Simulation summary

[r2SCAN+rVV10] Al(110) surface carrying 13.3 adsorbed nitrogen atoms per nm², with no termination before adsorption, 0.90 nm² surface cell (remark: a rebuilt layer, which a real surface needn't reach; from a provisional projection): initial (pre-modification) average ICOHP of the surviving Al–Al back bonds of a lifted surface Al that gains 3 N from the added atoms = -1.96 eV, avg. ICOHP, intact back bonds to Al (modified surface, lifted surface Al bonded to 3 added N) = -0.70 eV